Calculations on CH$_2$OH adsorbed on the N/Ti termination of TiN(100) with r2SCAN+rVV10//rev-vdW-DF2 (remark: the same calculation in rev-vdW-DF2 missed its lab check) yield an E$_{form}$ (ref. CH$_4$(g), H$_2$O(g), H$_2$(g)) of 1.13 eV. Calculations on the gas-phase reaction [Pb(NEt2)2]2 → 2 Pb(NEt2)2 with a collision-limit estimate on r2SCAN-D4//PBE0-D3(BJ) (remark: not checked against measurements) yield an upper limit of log10 k∞ (k∞ in s⁻¹) at 200 °C of 6.4, an upper limit of log10 k∞ (k∞ in s⁻¹) at 300 °C of 8.9 and an upper limit of log10 k∞ (k∞ in s⁻¹) at 400 °C of 10.7. With r2SCAN+rVV10, we obtain for C-substituted Pbca HfO$_2$ (antipolar orthorhombic), C/(all cations) = 12.5% (stress-free, one quasi-random Hf28C4O64 cell) an ECN(C) of 3.0, a mean bond distance of C to its bonded neighbours of 1.288 Å, an ECN(Hf) of 6.4, a mean bond distance of Hf to its bonded neighbours of 2.119 Å, an ECN(O) of 2.8 and a mean bond distance of O to its bonded neighbours of 1.957 Å. With DFT (PBEsol), we obtain for Rh2Si in Pnma (remark: not checked against measurements) a squared Drude plasma frequency (ħω_p)² along a of 11.0 eV², a ħ²ω_p² (Drude, E ∥ b) of 8.84 eV² and a c-axis Drude plasma energy squared of 12.0 eV². With r2SCAN + one-dimensional multiphonon theory with HSE06 coupling, we obtain for F in an interstitial position in baddeleyite-type HfO$_2$ (net spin 2 μB at charge +1 and 1 μB at charge 0, in a metastable form at charge 0) (remark: the same atoms are lower as another defect; one charge would lose its carrier to a band; the host also self-traps holes; from an extrapolated curve; near or past the s-wave limit, so it only shows fast capture; such values missed their lab check badly, and real capture can be far faster) a direct NMP hole capture cross section, 300 K, charge state 0 of 1.8e-18 cm². With transition-state theory on ωB97M-V//r2SCAN+rVV10, we obtain for the reaction O-H* + Mo(MeCp)(CO)2(NO) → O-Mo(CO)2(NO)* + MeCpH (Mo(MeCp)(CO)2(NO) = dicarbonyl(methylcyclopentadienyl)(nitrosyl)molybdenum) on amorphous SiO2 with 4.1 OH per nm² (1.45 nm² cell, gas at 10 Pa) (remark: r2SCAN+rVV10 missed its lab check on sticking probabilities; one patch of a glass that a learned potential made; the slab has a lower form) a log10 of the site-normalised net rate (s⁻¹) at 150 °C, parallel reactions not considered of -10.8, a log10 of the site-normalised net rate (s⁻¹) at 250 °C, parallel reactions not considered of -8.8, a log10 of the site-normalised net rate (s⁻¹) at 350 °C, parallel reactions not considered of -7.5 and a log10 of the site-normalised net rate (s⁻¹) at 450 °C, parallel reactions not considered of -6.6. Calculations on an O atom (neighbours Zn at 1.89 Å (which has 4 O), Zn at 1.93 Å (4 O), Zn at 1.95 Å (4 O), Zn at 1.96 Å (4 O)) in amorphous In-Zn oxide (In:Zn = 1:3) (defect-free, quenched sample 4) with r2SCAN meta-GGA (remark: not checked against measurements; a learned potential made the glass) yield an initial-state oxygen 1s core-electron binding energy minus its mean value in the film without defects of -0.21 eV. With ωB97M(2)//PBE0-D3(BJ), we obtain for the gas-phase reaction [BH2I]2 → 2 BH2I (remark: not checked against measurements) an enthalpy of dissociation at 298 K of 105.8 kJ mol⁻¹. Calculations on SiHCl$_2$ adsorbed at the Ru/Si-terminated (110) face of CsCl-type RuSi with optB88-vdW//rev-vdW-DF2 (remark: the same calculation in rev-vdW-DF2 missed its lab check) yield an E$_{form}$ (ref. HCl(g), SiH$_4$(g), H$_2$(g)) of -3.05 eV. Calculations on an O atom (bonded to 1 In and 3 Zn; 3.81 Å from the defect) at an O vacancy holding two H (charge +2; as one H on metal and a hydroxyl; the missing O was bonded to 1 In, 1 Ga and 2 Zn; nearest metals Ga at 1.9 Å, Zn at 2.0 Å, Zn at 2.2 Å, In at 3.1 Å and Ga at 3.5 Å) in amorphous In-Ga-Zn-O (In:Ga:Zn = 1:3:6) with LAK on r2SCAN geometries (remark: such values missed their lab check; a learned potential made the glass) yield a C_Q(¹⁷O) of -2.43 MHz. With HSE06 hybrid DFT, we obtain for a N-on-O antisite defect adjacent to a vacant O site in sinoite (Si$_2$N$_2$O) (charge 0, spin 1/2, about Cs symmetry, nucleus: N with 3 Si at 1.72 to 1.73 Å, 2.74 Å from the atom with the most spin, mean of 2 alike) an integrated p spin density inside the atomic PAW sphere of 0.021 electrons. Calculations on Cd on Si's site in diamond cubic Si in Fd-3m (charge -1, spin 1/2, about Cs symmetry, nucleus: Si with 4 Si at 2.36 Å, 3.72 Å from the atom with the most spin, mean of 2 alike) with r2SCAN on HSE06 geometries (remark: sensitive to the k-mesh; the isotropic part lacks core polarization) yield a ²⁹Si Fermi contact term of -24.0 MHz and an anisotropic HF interaction constant b for ²⁹Si (defined by A∥ = a + 2b) of -4.75 MHz. Calculations on the gas-phase dissociative ionization e⁻ + InF3(PMe3) → InF3⁺ + PMe3 + 2 e⁻ with B2GP-PLYP-D3(BJ)//ωB97X-D3(BJ) (remark: not checked against measurements) yield a thermodynamic threshold (T = 0 K) of 14.91 eV. Calculations on the gas-phase reaction Li(thd) → Li + thd (thd: 2,2,6,6-tetramethyl-3,5-heptanedionato) with PBE0-D3(BJ) yield a reactant Li-O distance to the leaving group of 1.765 Å, a total Wiberg-Mayer bond order to the leaving ligand of 0.26, a q$_{Bader}$(LG), reactant (LG = leaving group) of -0.91 e and a D$_e$ to unrelaxed fragments of 521 kJ mol⁻¹. Calculations on a C atom (in C3H7Cl2Si; bonded to 2 H and 2 C) of reacted Si(nPr)Cl3 (split into C3H7Cl2Si (on O and Zr) and Cl (on Zr)) on hydroxylated monoclinic ZrO2(-111), with 4.5 bridging OH per nm² (coverage 0.75 per nm²) with PBEsol ΔSCF on r2SCAN+rVV10 geometries (remark: its lab check passed, but had no case like this; other products may be lower) yield a C 1s core-electron binding energy (CEBE) from the adsorbate-free substrate's vacuum level on a scale anchored to one measured line of 289.21 eV. Calculations on a W substitutional on Mo in orthorhombic MoN in Pnma with RPBE on r2SCAN geometries (remark: not checked against measurements; the perfect host can distort, which makes this less sure) yield a dissolution energy of W with elemental bulk W and Mo as reference states of 0.37 eV.